Calculated properties

| crystal | space group | functional | volumetric mass density [g/cm³] | energy above the convex hull of competing phases [meV/atom] | crystal binding energy relative to isolated atoms [eV/atom] |
|---|---|---|---|---|---|
| tetragonal Rb4TiO4 | I-4 | r²SCAN | 3.64 | 84 | 4.25 |